DFT results

compound & symmetry & case & method & computed band gap [eV] \\
\hline
Ni2NBr & P3m1 & 20 GPa & r2SCAN+rVV10 & 0.00 \\
PtZrSSe3 & - & two-dimensional crystal, +0.75% in-plane biaxial strain & PBE & 0.68 \\
AlTaO4 & P-4m2 & - & r2SCAN & 3.11 \\
Pb2ZrTiO6 & P4mm & - & GW (G0W0@PBE) & 2.96 \\